DFT results

hexagonal AlNiLa [P6̄2m], (202̄1) surface plane, spin-restricted by r²SCAN => surface energy 1.14 J/m2
Sc3Zr4Ir4Cu3Sn3Sb4 [C2], (30-1) surface by r²SCAN => surface energy 1.64 J/m2
cubic Ni₃MgLi₂O₈ [P4₃32], (110) surface plane, spin-restricted by r²SCAN (remark: may be polar) => surface energy 1.89 J/m2
L21 SnTiRh₂, (211) surface plane by r²SCAN => surface energy 1.44 J/m2
MnFeAl2 [I4/mmm], (111) surface by r²SCAN => surface energy 1.88 J/m2
hexagonal ReLa₃O₆Cl₃ [P6₃/m], (101̄0) surface plane by r²SCAN+rVV10 => surface energy 0.70 J/m2
monoclinic Ni₂Sr₂GeP [P2₁], (112̄) surface plane, spin-restricted by r²SCAN => surface energy 1.05 J/m2
monoclinic HgAg₂GeTeSe₃ [Cm], (111) surface plane by r²SCAN+rVV10 => surface energy 0.39 J/m2